Computed values

compound, system, theory, bond length from Ru to the ligand's ring N [Å], bond length from Ru to hydroxide [Å], shortest bond length from Ru to water [Å], longest bond length from Ru to water [Å]
[Ru(C2H3N3)(OH)(H2O)4]²⁺ dissolved in water, "octahedral, doublet, ligand bound by 1 ring N, protonated at ring N; ligand, in any protonation state: 1,2,4-triazole", B3LYP-D4/C-PCM with no outer waters, 2.029, 1.914, 2.068, 2.143